First-principles data

Crystal & Space group & Method & Bulk modulus B [GPa] & measured \\
\hline
monoclinic Re$_2$AuPdN$_4$ & Pm & r2SCAN meta-GGA & 267 & - \\
tetragonal ordered CsIn$_{0.5}$Al$_{0.5}$O$_2$ & I$\bar{4}$ & r2SCAN meta-GGA & 63 & - \\
Ni16Si7PoO32 & R3m & r²SCAN+U & 201 & - \\
orthorhombic Zn$_2$BaO$_3$ & Cmc2$_1$ & r²SCAN+rVV10 & 103 & - \\
hexagonal Sc$_4$Be$_6$NaSi$_{12}$O$_{36}$ & P6/m & r2SCAN meta-GGA & 165 & - \\
cubic Sc$_4$CO$_3$ & Pm$\bar{3}$m & r2SCAN meta-GGA & 189 & - \\
tetragonal MoZr$_4$Ge$_3$ & I4/mcm & r2SCAN meta-GGA & 148 & - \\
ZnSe & P-3m1 & r²SCAN+rVV10 & 18 & ZnSe (zincblende, F-43m): bulk modulus = 62.4 GPa \\
Au3GeTe4 & I-42m & r²SCAN+rVV10 & 62 & - \\
triclinic Ti$_5$ScN$_4$ & P$\bar{1}$ & r2SCAN meta-GGA & 196 & - \\
Gd2LuTiO5N & Cmc21 & r2SCAN meta-GGA & 148 & - \\
rhombohedral Cu$_7$Se$_4$ & R$\bar{3}$m & r2SCAN meta-GGA & 30 & - \\
orthorhombic MgV$_2$O$_6$H$_2$ & Pnma & r2SCAN meta-GGA & 99 & - \\
rhombohedral Co$_3$H$_4$P$_2$O$_8$ & R$\bar{3}$m & r²SCAN+U+rVV10 & 35 & - \\
trigonal Al$_3$Y$_6$LiSe$_{14}$ & P3 & r2SCAN meta-GGA & 54 & - \\
tetragonal VMn$_4$N$_5$ & P4/nmm & r2SCAN meta-GGA & 210 & - \\